| Formula | Symmetry | Theory | Remark | Top optical phonon [cm-1] |
|---|---|---|---|---|
| In2Al5P3As4 | R3m | PET-OMAD-S (machine-learned potential) | without LO-TO splitting | 436 |